{"formula": "LuCuO3", "sg": "R-3c", "xc": "r2SCAN", "density [g cm⁻³]": 9.136, "mean nearest-neighbour distance [angstrom]": 1.988, "lattice parameter a [angstrom]": 5.403, "cell length c [angstrom]": 12.36, "average distance from Lu to its 9 nearest neighbors [angstrom]": 2.486}
{"formula": "ScInGaAlO₆", "sg": "R3, #146", "xc": "PBEsol", "density [g cm⁻³]": 5.666, "mean nearest-neighbour distance [angstrom]": 1.945, "lattice parameter a [angstrom]": 5.223, "cell length c [angstrom]": 13.12, "average distance from In to its 3 nearest neighbors [angstrom]": 2.070, "average distance from Sc to its 3 nearest neighbors [angstrom]": 2.042}
{"formula": "YNb₂Ge₂", "sg": "Fmmm, #69", "xc": "r2SCAN", "density [g cm⁻³]": 7.151, "mean nearest-neighbour distance [angstrom]": 2.680, "average distance from Nb to its 8 nearest neighbors [angstrom]": 2.766}
{"formula": "MnNiSe₄", "sg": "C2/m, #12", "xc": "rev-vdW-DF2", "density [g cm⁻³]": 6.272, "mean nearest-neighbour distance [angstrom]": 2.417, "lattice parameter a [angstrom]": 12.10, "lattice parameter b [angstrom]": 3.538, "cell length c [angstrom]": 6.164, "lattice angle β of the conventional cell [deg]": 120.5}
{"formula": "Hf₄Zr₄Mo₃WIr₄", "sg": "P-43m, #215", "xc": "r2SCAN", "density [g cm⁻³]": 13.61, "mean nearest-neighbour distance [angstrom]": 2.840, "lattice parameter a [angstrom]": 6.566, "average distance from Mo to its 8 nearest neighbors [angstrom]": 2.842, "average distance from W to its 8 nearest neighbors [angstrom]": 2.848}
{"formula": "Ba₄In₃GaBi₄", "sg": "P3m1, #156", "xc": "r2SCAN", "density [g cm⁻³]": 6.733, "mean nearest-neighbour distance [angstrom]": 3.144, "lattice parameter a [angstrom]": 9.719, "cell length c [angstrom]": 5.425, "average distance from Ga to its 6 nearest neighbors [angstrom]": 3.162, "average distance from In to its 6 nearest neighbors [angstrom]": 3.277}
{"formula": "Au₈Sn", "sg": "I4/mmm, #139", "xc": "r2SCAN", "density [g cm⁻³]": 17.25, "mean nearest-neighbour distance [angstrom]": 2.919, "average distance from Au to its 12 nearest neighbors [angstrom]": 2.947}
{"formula": "Sc4Cu3AgO8", "sg": "Imm2", "xc": "r2SCAN", "density [g cm⁻³]": 4.812, "mean nearest-neighbour distance [angstrom]": 1.939, "lattice parameter a [angstrom]": 3.224, "lattice parameter b [angstrom]": 23.29, "cell length c [angstrom]": 5.575, "average distance from Cu to its 2 nearest neighbors [angstrom]": 1.839}
{"formula": "CdAl4SbP3Se", "sg": "Pm", "xc": "HSE06", "density [g cm⁻³]": 3.641, "mean nearest-neighbour distance [angstrom]": 2.419, "lattice parameter a [angstrom]": 6.978, "lattice parameter b [angstrom]": 4.025, "cell length c [angstrom]": 16.85, "lattice angle β of the conventional cell [deg]": 97.87}
{"formula": "Fe₁₃CoIr₂", "sg": "P4/mmm, #123", "xc": "r2SCAN", "density [g cm⁻³]": 10.01, "mean nearest-neighbour distance [angstrom]": 2.481, "lattice parameter a [angstrom]": 5.794, "cell length c [angstrom]": 5.780, "average distance from Ir to its 8 nearest neighbors [angstrom]": 2.554, "average distance from Co to its 8 nearest neighbors [angstrom]": 2.455}
{"formula": "Ba₄AgAuO₄F₂", "sg": "C2/m, #12", "xc": "HSE06", "density [g cm⁻³]": 5.804, "mean nearest-neighbour distance [angstrom]": 2.344, "lattice parameter a [angstrom]": 18.14, "lattice parameter b [angstrom]": 4.194, "cell length c [angstrom]": 7.255, "lattice angle β of the conventional cell [deg]": 97.59}
{"formula": "La₉Co₂NiBi₃", "sg": "P-3m1, #164", "xc": "r2SCAN", "density [g cm⁻³]": 7.423, "mean nearest-neighbour distance [angstrom]": 2.882, "lattice parameter a [angstrom]": 7.562, "cell length c [angstrom]": 9.277, "average distance from Co to its 6 nearest neighbors [angstrom]": 2.657, "average distance from Ni to its 6 nearest neighbors [angstrom]": 2.711}
{"formula": "Sn₆Se₄S", "sg": "C2, #5", "xc": "r2SCAN", "density [g cm⁻³]": 5.922, "mean nearest-neighbour distance [angstrom]": 2.790, "lattice parameter a [angstrom]": 7.012, "lattice parameter b [angstrom]": 13.19, "cell length c [angstrom]": 6.996, "lattice angle β of the conventional cell [deg]": 113.2}
{"formula": "HfV4W4", "sg": "Imm2", "xc": "r2SCAN", "density [g cm⁻³]": 13.48, "mean nearest-neighbour distance [angstrom]": 2.618, "lattice parameter a [angstrom]": 3.120, "lattice parameter b [angstrom]": 9.408, "cell length c [angstrom]": 9.379, "average distance from Hf to its 14 nearest neighbors [angstrom]": 2.952}
{"formula": "Cs₄RbCuSb₂", "sg": "R-3m, #166", "xc": "HSE06", "density [g cm⁻³]": 4.268, "mean nearest-neighbour distance [angstrom]": 3.370, "lattice parameter a [angstrom]": 6.479, "cell length c [angstrom]": 29.67, "average distance from Cs to its 8 nearest neighbors [angstrom]": 3.985, "average distance from Rb to its 8 nearest neighbors [angstrom]": 4.042}
{"formula": "GeBiSbSe4", "sg": "Pm", "xc": "r2SCAN+rVV10", "density [g cm⁻³]": 6.399, "mean nearest-neighbour distance [angstrom]": 2.776, "lattice parameter a [angstrom]": 6.985, "lattice parameter b [angstrom]": 4.030, "cell length c [angstrom]": 13.47, "lattice angle β of the conventional cell [deg]": 99.97}
{"formula": "Pd₁₀Au₂SbAs", "sg": "I4/mmm, #139", "xc": "r2SCAN", "density [g cm⁻³]": 11.84, "mean nearest-neighbour distance [angstrom]": 2.605, "lattice parameter a [angstrom]": 5.734, "cell length c [angstrom]": 14.12, "average distance from As to its 8 nearest neighbors [angstrom]": 2.505, "average distance from Sb to its 8 nearest neighbors [angstrom]": 2.594}
{"formula": "Ag4AlGa3Te8", "sg": "Cm", "xc": "r2SCAN", "density [g cm⁻³]": 5.648, "mean nearest-neighbour distance [angstrom]": 2.622, "lattice parameter a [angstrom]": 12.57, "lattice parameter b [angstrom]": 8.882, "cell length c [angstrom]": 8.892, "lattice angle β of the conventional cell [deg]": 90.11}
{"formula": "In₅AlAs₂P₄", "sg": "P1, #1", "xc": "HSE06", "density [g cm⁻³]": 4.737, "mean nearest-neighbour distance [angstrom]": 2.489, "lattice parameter a [angstrom]": 7.195, "lattice parameter b [angstrom]": 7.195, "cell length c [angstrom]": 7.994, "average distance from As to its 4 nearest neighbors [angstrom]": 2.592}
{"formula": "tungsten tetraboride", "sg": "Immm, #71", "xc": "r2SCAN", "density [g cm⁻³]": 8.836, "mean nearest-neighbour distance [angstrom]": 1.871, "lattice parameter a [angstrom]": 2.974, "lattice parameter b [angstrom]": 4.971, "cell length c [angstrom]": 5.774, "average distance from W to its 12 nearest neighbors [angstrom]": 2.282, "measured": "WB4 (P63/mmc): density = 10.158 g/cm³"}
{"formula": "ScW₅", "sg": "C2/m, #12", "xc": "r2SCAN", "density [g cm⁻³]": 16.21, "mean nearest-neighbour distance [angstrom]": 2.725, "lattice parameter a [angstrom]": 10.20, "lattice parameter b [angstrom]": 3.181, "cell length c [angstrom]": 6.425, "lattice angle β of the conventional cell [deg]": 108.6}
{"formula": "K2TaBr4I2", "sg": "I4/mmm", "xc": "r2SCAN", "density [g cm⁻³]": 4.358, "mean nearest-neighbour distance [angstrom]": 2.873, "lattice parameter a [angstrom]": 7.481, "cell length c [angstrom]": 11.34, "average distance from K to its 12 nearest neighbors [angstrom]": 3.832}
{"formula": "Cu₂Ag₃Al₄", "sg": "Fmm2, #42", "xc": "r2SCAN", "density [g cm⁻³]": 6.867, "mean nearest-neighbour distance [angstrom]": 2.686, "lattice parameter a [angstrom]": 3.904, "lattice parameter b [angstrom]": 11.65, "cell length c [angstrom]": 11.88, "average distance from Cu to its 12 nearest neighbors [angstrom]": 2.737}
{"formula": "SnPb2O4", "sg": "P1", "xc": "r2SCAN+rVV10", "density [g cm⁻³]": 8.040, "mean nearest-neighbour distance [angstrom]": 2.109, "lattice parameter a [angstrom]": 5.076, "lattice parameter b [angstrom]": 5.849, "cell length c [angstrom]": 8.361, "average distance from Sn to its 3 nearest neighbors [angstrom]": 2.067}
{"formula": "Na2MoCl6", "sg": "P-31m", "xc": "r2SCAN", "density [g cm⁻³]": 2.698, "mean nearest-neighbour distance [angstrom]": 2.480, "lattice parameter a [angstrom]": 6.567, "cell length c [angstrom]": 5.843, "mean nearest-neighbour distance of Cl [angstrom]": 2.393}
{"formula": "Fe₂TeSeS₂", "sg": "Pm, #6", "xc": "r2SCAN", "density [g cm⁻³]": 6.450, "mean nearest-neighbour distance [angstrom]": 2.312, "average distance from Se to its 4 nearest neighbors [angstrom]": 2.417, "average distance from Te to its 4 nearest neighbors [angstrom]": 2.482}
{"formula": "Rb₂Ag₂HfTe₄", "sg": "C222, #21", "xc": "r2SCAN", "density [g cm⁻³]": 5.595, "mean nearest-neighbour distance [angstrom]": 3.002, "lattice parameter a [angstrom]": 6.532, "lattice parameter b [angstrom]": 15.00, "cell length c [angstrom]": 6.517, "average distance from Ag to its 4 nearest neighbors [angstrom]": 2.826}
{"formula": "Co₂NiPt₇Pd₂", "sg": "I4mm, #107", "xc": "r2SCAN", "density [g cm⁻³]": 17.03, "mean nearest-neighbour distance [angstrom]": 2.669, "lattice parameter a [angstrom]": 3.846, "cell length c [angstrom]": 23.13, "average distance from Pt to its 12 nearest neighbors [angstrom]": 2.735, "average distance from Ni to its 12 nearest neighbors [angstrom]": 2.724}
{"formula": "Sr₈Mg", "sg": "I4/mmm, #139", "xc": "r2SCAN", "density [g cm⁻³]": 2.607, "mean nearest-neighbour distance [angstrom]": 3.940, "lattice parameter a [angstrom]": 13.88, "cell length c [angstrom]": 4.796, "average distance from Sr to its 14 nearest neighbors [angstrom]": 4.343}
{"formula": "Zn₄Ge₄TeSe₃", "sg": "P3m1, #156", "xc": "PBEsol", "density [g cm⁻³]": 6.418, "mean nearest-neighbour distance [angstrom]": 2.636, "lattice parameter a [angstrom]": 7.498, "cell length c [angstrom]": 4.871, "average distance from Te to its 6 nearest neighbors [angstrom]": 2.806, "average distance from Se to its 6 nearest neighbors [angstrom]": 2.698}
{"formula": "Ir₃RhSn₂", "sg": "Pmn2₁, #31", "xc": "r2SCAN", "density [g cm⁻³]": 15.93, "mean nearest-neighbour distance [angstrom]": 2.686, "lattice parameter a [angstrom]": 4.138, "lattice parameter b [angstrom]": 5.635, "cell length c [angstrom]": 8.200, "average distance from Rh to its 13 nearest neighbors [angstrom]": 2.886}
{"formula": "Ti₃Pd₂PtGe₂Si", "sg": "Amm2, #38", "xc": "r2SCAN", "density [g cm⁻³]": 8.757, "mean nearest-neighbour distance [angstrom]": 2.547, "lattice parameter a [angstrom]": 3.709, "lattice parameter b [angstrom]": 11.36, "cell length c [angstrom]": 6.524, "average distance from Pd to its 4 nearest neighbors [angstrom]": 2.485}